Calculated properties

formula; symmetry; case; method; valence band maximum below the vacuum level [eV]
nickel(IV) oxide (NiO₂); No. 166; ultrathin sheet, 1 layer; r2SCAN+D3(BJ); 8.76
InSiO₃(112̄0); No. 162; 4.8 Å film; DFT (PBEsol); 7.20
InGa5Te3Se3; -; neutral Se-on-Te antisite (site 1 of 3) in a sheet, 36-atom cell; r2SCAN+D3(BJ)-ATM; 5.52
GeI2; R-3m; sheet, 2 layers; HISS; 6.51
YInSe₂(112̄0); No. 160; 6.1 Å film; EV93; 4.01
cadmium diiodide (CdI₂); -; ultrathin sheet; HSE06 hybrid DFT; 7.04
Ba2Bi2S5; C2/m; (110) surface, 9.7 Å film; SOGGA; 3.81
Ba₃MgGe₂(010); No. 72; 7.7 Å film; r2SCAN meta-GGA; 1.77
Ni2Ge3O8; C2/m; (100) surface, 4.7 Å film; DFT (PBEsol); 5.66
K₂PtH₄(100); No. 136; 11.1 Å film; HSE06 hybrid DFT; 5.47
MgAl₂Se₄; No. 166; ultrathin sheet, 1 layer; rVV10; 5.08
Rb₄HfTe₄(110); No. 121; 10.5 Å film; HSE06 hybrid DFT; 4.64